Simulation summary

Within rev-vdW-DF2, the reaction Ru(CH3)Cp(CO)2(g) + 6 HCOOH(g) → Ru(s) + 14 CO(g) + 10 H2(g) (remark: this method missed its lab check, putting depositions too far uphill) is found to have a ΔE<sub>elec</sub> of reaction of 16.17 eV, a Δ<sub>r</sub>G at 200 °C, p<sub>i</sub> = 1 bar for every gas of 2.30 eV, a Δ<sub>r</sub>G at 300 °C, p<sub>i</sub> = 1 bar for every gas of -0.04 eV and a Δ<sub>r</sub>G at 400 °C, p<sub>i</sub> = 1 bar for every gas of -2.38 eV. Within rev-vdW-DF2, the reaction TiBr4(g) + 13 AlH(CH3)2(g) → Al3Ti(s) + 6 Al(CH3)3(g) + 4 Al(CH3)2Br(g) + 13/2 H2(g) (remark: this method missed its lab check, putting depositions too far uphill) is found to have a ΔE<sub>elec</sub> of reaction of -7.33 eV, a Δ<sub>r</sub>G at 200 °C, p<sub>i</sub> = 1 bar for every gas of -7.31 eV, a Δ<sub>r</sub>G at 300 °C, p<sub>i</sub> = 1 bar for every gas of -7.38 eV and a Δ<sub>r</sub>G at 400 °C, p<sub>i</sub> = 1 bar for every gas of -7.44 eV.